* gaseous iPrCpH⁺, doublet, cation of: 1-isopropylcyclopentadiene: ωB97X-D3(BJ) least positive Hirshfeld partial charge among the CH3 groups 0.08 e, maximum Hirshfeld partial charge among the CH3 groups 0.10 e, least positive Hirshfeld partial charge among the CH groups 0.05 e, maximum Hirshfeld partial charge among the CH groups 0.20 e, Hirshfeld charge of the C atom with no attached H 0.13 e, Hirshfeld charge summed over the atoms of the CH2 moiety 0.17 e
* Pt(111) slab with a single Al-for-Pt substitution at 2.3 Å depth: r2SCAN+rVV10 on rescaled rev-vdW-DF2 geometries (remark: the same calculation in rev-vdW-DF2 missed its lab check on pure metals) energy to replace one platinum atom with aluminum using the elemental solids as reservoirs -3.20 eV, ΔE_seg (this site minus the equivalent site at 4.6 Å depth) -0.14 eV
* loss of one H atom from adsorbed C2H4 to the surface, forming CH2CH* and H*, on Al-terminated RuAl(100): RPBE//rev-vdW-DF2 activation energy from the adsorbed reactant 1.32 eV, transition-state level on the energy profile, with the gas-phase reactant as zero 0.82 eV
* amorphous SiO2 with 4.1 OH per nm², reaction O-[C4H12NSi]* + HfCp(OMe)3 → O-Hf(C5H5)(OMe)2* + [C4H12NSi]OMe (HfCp(OMe)3 = (cyclopentadienyl)trimethoxohafnium) at a full inhibitor layer of bis(dimethylamino)dimethylsilane (bound by SiMe2(NMe2)2 + H* → SiC4H12N* + C2H7N; 2.1 per nm²), less one molecule per cell,, 1.45 nm² cell: rev-vdW-DF2//r2SCAN+rVV10 (remark: not checked against measurements; one patch of a glass that a learned potential made; the reference layer relaxed to a lower form; the slab has a lower form) reaction energy to the adsorbed products, relative to the separated reactants 0.10 eV, energy of the separated products relative to the separated reactants 0.05 eV
* one F atom replacing one O atom in a-InGaZnO4 at a reduced density of 5.53 g/cm³, O site with Ga–O = 1.81 Å, Zn–O = 1.92 Å and In–O = 2.13 Å before defect formation: DD-PBE0 (remark: a learned potential made the glass; not checked against measurements; one site in one model) (-/+) CTL below the CBM 0.15 eV
* cubic BAs, yttrium on the boron site, q = 0, Y displaced into an interstitial–vacancy-like geometry, n_def = 1 × 10²⁰ cm⁻³: HSE06 (partly with r2SCAN force constants) + T-matrix and Boltzmann transport (remark: the same calculation in r2SCAN missed its lab check; from a small supercell, whose images affect the defect strongly) lattice contribution to thermal conductivity at 300 K including boundary scattering with Lb = 20 nm 15.5 W/m-K, lattice contribution to thermal conductivity at 300 K including boundary scattering with Lb = 100 nm 31.8 W/m-K, lattice contribution to thermal conductivity at 300 K including boundary scattering with Lb = 1000 nm 49.6 W/m-K
* hafnium zirconium oxide HfZrO4 (#7), carbon-carbon pair (C_O–C_O), polar orthorhombic phase, Hf and Zr in alternate (001) planes, charge -2, at a 4-fold site of O and a 3-fold site of O, C1 symmetry: HSE06 at r2SCAN's lattice C–C bond length at the defect 1.512 Å
* AlCl3 on hydroxylated m-HfO2(-111) (2.3 terminal OH, 2.3 bridging OH, 2.3 H2O per nm²), 0.76 intact molecules per nm²: ωB97M-V//r2SCAN+rVV10 (remark: not checked against measurements; a bond of the surface opens) adsorption energy referenced to half a gas-phase Al2Cl6 molecule -2.36 eV
* surface reaction Mo(cyclo[CCHCHCHCH])_ads → Mo_ads + cyclo[CCHCHCHCH]_ads on Mo(110): harmonic transition-state theory on RPBE//rev-vdW-DF2 (remark: the saddle has no imaginary mode on a rigid slab) log10 of the forward rate constant in s⁻¹ at 200 °C 10.9, log10 of the forward rate constant in s⁻¹ at 300 °C 11.1, log10 of the forward rate constant in s⁻¹ at 400 °C 11.3, log10 of the backward rate constant in site⁻¹ s⁻¹ at 300 °C and unit coverages 10.3
* CH2CNCH2* dissociation into CH2N* and CH2C* on the Al-terminated θ-CuAl2(001) surface: harmonic transition-state theory on r2SCAN+rVV10//rev-vdW-DF2 (remark: the same calculation in rev-vdW-DF2 missed its lab check on barriers; the surface itself rearranges; the barrier may be too low, as DFT didn't follow the whole path) log10 of the forward rate constant in s⁻¹ at 200 °C 0.1, log10 of the forward rate constant in s⁻¹ at 300 °C 2.7, log10 of the forward rate constant in s⁻¹ at 400 °C 4.5
* the gas-phase dissociation GaMe2(dmp)⁺ → GaMe(dmp) + CH3⁺, dmp: 3-dimethylaminopropyl: ωB97M-V//ωB97X-D3(BJ) (remark: not checked against measurements) dissociation energy at 0 K 5.77 eV
* the gas-phase reaction [MgPh2]2 → 2 MgPh2: a collision-limit estimate on r2SCAN-D4//PBE0-D3(BJ) (remark: not checked against measurements) upper-limit estimate of log10(k∞ / s⁻¹) at T = 200 °C 2.4, upper-limit estimate of log10(k∞ / s⁻¹) at T = 300 °C 5.5, upper-limit estimate of log10(k∞ / s⁻¹) at T = 400 °C 7.6